rhombohedral zirconium tantalum niobium nitride Zr2TaNb2N5 in R3m by PET-MAD-S 1.6 (machine-learned potential) => incompressibility 232 GPa